First-principles data

Crystal	Symmetry	Case	Functional	Result
ordered Si<sub>0.5</sub>Sn<sub>0.5</sub>	R3m, #160	-	PBE+rVV10L	mean density of states in a window of roughly ±0.2 eV centred on E<sub>F</sub> 0.135 states/eV per atom
Pb<sub>2</sub>CGe	P-4m2, #115	-	PBEsol+SOC	mean density of states in a window of roughly ±0.2 eV centred on E<sub>F</sub> 0.204 states/eV per atom
AgWO<sub>3</sub>	Pm-3m, #221	-	PBE	mean density of states in a window of roughly ±0.2 eV centred on E<sub>F</sub> 0.223 states/eV per atom; Voigt–Reuss–Hill shear modulus 67.43 GPa; VRH Young's modulus 183.9 GPa; stiffness matrix element C11 424.8 GPa; stiffness matrix element C12 124.2 GPa; stiffness matrix element C44 36.76 GPa
Co<sub>5</sub>Ni<sub>2</sub>Cu	P3m1, #156	keeping the Co<sub>5</sub>Ag<sub>2</sub>Cu lattice	PBE	mean density of states in a window of roughly ±0.2 eV centred on E<sub>F</sub> 1.071 states/eV per atom; spin polarization ratio near the Fermi energy -68.36 %; largest local magnetic moment (spin contribution) 1.799 μB
PbSi4CGe4	R3m	-	PBEsol	mean density of states in a window of roughly ±0.2 eV centred on E<sub>F</sub> 0.234 states/eV per atom
Cu<sub>3</sub>Fe	Fm-3m, #225	-	BLYP	mean density of states in a window of roughly ±0.2 eV centred on E<sub>F</sub> 0.562 states/eV per atom; average band velocity magnitude at E<sub>F</sub> 4.418 10⁵ m/s; spin polarization ratio near the Fermi energy -47.11 %; largest local magnetic moment (spin contribution) 2.791 μB
Ag<sub>2</sub>In<sub>3</sub>	C2/m, #12	-	r²SCAN+rVV10	mean density of states in a window of roughly ±0.2 eV centred on E<sub>F</sub> 0.326 states/eV per atom
MnFeB<sub>2</sub>	Pmc2<sub>1</sub>, #26	-	WC	mean density of states in a window of roughly ±0.2 eV centred on E<sub>F</sub> 0.498 states/eV per atom; spin polarization ratio near the Fermi energy -59.75 %; largest local magnetic moment (spin contribution) 1.733 μB